Calculated properties

Q: What does evGW0 from r²SCAN give for Ti3O3N2 (Cmcm)?
A: The minimum direct band gap (evGW0) is 3.18 eV.

Task: estimate the anisotropic Eliashberg theory in r²SCAN result for orthorhombic PrMg2Rh (Cmcm).
Answer: r2SCAN superconducting critical temperature from the anisotropic Eliashberg equations with any spin–orbit coupling (SOC) correction applied 1.3 K

Task: estimate the DFT-r2SCAN result for tetragonal lead zirconate titanate 50/50 (P4mm).
Answer: calculated band gap 2.80 eV

Task: estimate the r²SCAN+D4 result for trigonal Sb2Si2Te5 (P-3m1).
Answer: D_calc 5.97 g/cm^3 and decomposition energy ΔEd (compound minus competing phases) 182 meV atom⁻¹

Task: estimate the r²SCAN+rVV10 result for orthorhombic SrMnS2 (Pnma).
Answer: largest atom-resolved magnetic moment 4.03 μB, magnetisation μ0M 0.00 T and min(E_non-FM) − EFM -146 meV per magnetic atom

Task: estimate the DFT-r2SCAN result for tetragonal MgNi4Al8 (I4/mmm).
Answer: √⟨v_F²⟩ 5.67 10⁵ m/s, a-axis plasma energy ħω_p 4.80 eV, Drude plasma frequency for E ∥ b 4.80 eV and c-axis plasma energy ħω_p 4.08 eV

Task: estimate the DFT-r2SCAN result for cubic PtP3 (Im-3).
Answer: cell volume per atom 16.9 Å³ per atom

Q: What does DFT-r2SCAN give for a (101) slab of tetragonal Sc4CoPt (I422)?
A: The vacuum work function is 2.95 eV.